Computed values

When NaLiBa2As2 (Ibam) is calculated with r²SCAN, the formation energy is -1.10 eV/atom.